Crystal; Symmetry; System; Functional; Result
MgV2O5; Cmcm; pressurized to 6 GPa; DFT (PBEsol); magnetic moment 0.25 μB/atom
Sr5PbSe6; P-31m; -; WC; theoretical band gap 2.31 eV
Ba2PtPdSi4; Amm2; -; DFT (PBEsol); formation energy from the elements -0.71 eV per atom
BaZrN2; R-3m; +0.8% (10-10) biaxial strain; MACE-MPA-0 (machine-learned potential); "strain energy 1.753 meV atom⁻¹; average in-plane stress (σxx + σyy)/2 (tensile > 0) 2.135 GPa"
V2Mn; I4/mmm; -; DFT-LDA; lowest zone-center optical phonon frequency (negative if imaginary) 228.6 1/cm
ikunolite (Bi4S3); R-3m; -; r²SCAN+rVV10; formation energy from the elements -0.31 eV per atom
cubic antiperovskite Ca3SnO; -; pressurized to 2 GPa; r²SCAN50; theoretical direct gap Eg,dir 2.367 eV
MnPtNi2; P4/mmm; in the MnPtPd2 lattice; HSE06 hybrid DFT; "density of states within about 0.2 eV of the Fermi energy 0.282 states/eV per atom; spin polarisation in the vicinity of the Fermi level -10.85 %; largest on-site spin moment 4.395 μB"